At the PBE+D3(BJ) level, VBiTe<sub>4</sub> (#187) shows a lattice constant a of 3.631 Å, a lattice constant c of 14.25 Å, a density of 7.861 g/cm³ and a mean distance to the nearest neighbour of 2.927 Å.

According to GGA-PBE, ZnO (zinc oxide) (remark: doubtful) has a mean electronic relative permittivity of 5.494. Experiment gives ZnO (P63mc) an electronic permittivity of 3.7 (optical frequencies).